F-covered amorphous SiO2 (4.1 F atoms/nm²), ligand transfer F* + BBr3 → Br* + BFBr2, which hands Br to a top Si atom (originally bonded to 3 O and 1 F), 1.45 nm² supercell / HSE06-D3(BJ)//r2SCAN+rVV10 (remark: r2SCAN+rVV10 missed its lab check on barriers; one patch of a glass that a learned potential made; the surface is metastable, as it has a lower form) / intrinsic barrier from the adsorbed state 1.64 eV / E_TS − E_separated reactants 1.00 eV / reverse activation energy from the adsorbed products 1.50 eV / overall activation barrier including product desorption (maximum energy increase from any state to a subsequent one) 1.64 eV